Simulation summary

Q: What does r2SCAN+rVV10 give for spinel Co2SiO4?
A: The density is 5.32 g cm⁻³ and the cohesive energy of the solid is 5.67 eV atom⁻¹.
Experimentally, it has a density of 5.174 g/cm³ (spinel, from X-ray cell).

Q: What does HSEsol give for MgInGaTe4 (P3m1, trigonal)?
A: The formation energy is -0.6 eV atom⁻¹.

Q: What does HSE06 give for Be2(BO3)Br (R32)?
A: The theoretical VBM–CBM gap is 6.3 eV.

Q: What does r²SCAN give for SrPbFe2O5 (P4/nmm)?
A: The highest magnetic moment on any atom is 3.56 μ_B, the net magnetization is 0.00 T and the energy change from FM to the most stable non-FM ordering is -377.5 meV per magnetic atom.

Q: What does r2SCAN+rVV10 give for Co3Te2Se2 (C2/m, monoclinic)?
A: The net magnetization is 0.0 μB/atom.

Q: What does r²SCAN give for VCr2GeB4 (Pmmm, orthorhombic) (no spin)?
A: The density is 6.45 g cm⁻³, the cohesive energy of the solid is 5.38 eV atom⁻¹ and the electronic density of states at the Fermi level N(E_F) is 0.395 per eV per atom.

Q: What does HSE06 give for Pb3HgBr6 (P21/m, monoclinic)?
A: The theoretical minimum direct band gap is 3.06 eV.

Q: What does the learned potential PET-MAD, at its own relaxed structure and not DFT's give for Li5TlS4 (R-3m, rhombohedral)?
A: The volume of the structure optimised with an ML potential alone is 17.52 Å3/atom, the MLIP formation energy of the MLIP-relaxed structure is -1.161 eV atom⁻¹ and the E_hull (ML potential only, no DFT relaxation) is 55 meV atom⁻¹.